Simulation summary

In2AlF5 [C2/c], Tl substituting for In, 1 in 8 by rVV10 (remark: doubtful: the cells may differ in a second way, such as a distortion that only some of them made, so their differences needn't come from the stated change) -> lattice constant a 12.28 Å, lattice constant b 5.739 Å, lattice constant c 7.282 Å, mean distance from the doped site to its 5 nearest neighbours 2.783 Å, change in volume per atom -0.105 %
BeHg3Se2Te2 [Pmm2] by r2SCAN meta-GGA -> lattice constant a 4.267 Å, lattice constant b 4.322 Å, lattice constant c 12.59 Å